First-principles data

Compound & Symmetry & Theory & Remark & Result \\
\hline
La$_{5}$YGe$_{4}$ & R3 & r²SCAN & the magnetic order is undecided & maximum local moment m$_{max}$ 0.08 μB; volume magnetization μ$_{0M}$ 0.05 T; absolute value of the spin polarization at E$_{F}$ 11 % \\
Ra$_{2}$BaIrO$_{6}$ & I4/m & r²SCAN & the magnetic order is undecided & magnetic moment per atom 0.06 Bohr magnetons per atom \\